## Y2Mn3Ge5 in Ibam
r2SCAN results
germanium 4p occupation number per atom: 3.0
centre of gravity of the occupied Ge 4p states with respect to the Fermi energy: -3.50 eV

## Ga<sub>2</sub>ZnCa<sub>3</sub> in Cmmm, No. 65
r2SCAN results
interband part of Im ε(ω) at a photon energy of 3 eV: 7.5
interband part of Im ε(ω) at a photon energy of 5 eV: 4.3

## SrCa2LaPd in P4/mmm
r2SCAN results
elastic stiffness C11: 47.3 GPa
elastic stiffness C12: 13.6 GPa
elastic stiffness C13: 18.5 GPa
elastic stiffness C33: 68.9 GPa
elastic stiffness C44: 16.2 GPa
elastic stiffness C66: 11.2 GPa

## GaAuFr in Cmce, No. 64
r2SCAN results
Fermi-level density of states g(E<sub>F</sub>) in the presence of SOC: 0.02 per eV per atom